Q: What does r2SCAN give for In$_3$VNi$_2$Se$_6$ [P$\bar{6}$2m] (remark: doubtful: the cell and its end members may not have kept one structure)?
A: The E$_{mix}$ (ref. InVSe$_2$ and InNiSe$_2$, both P$\bar{6}$m2) is 29.56 meV/atom.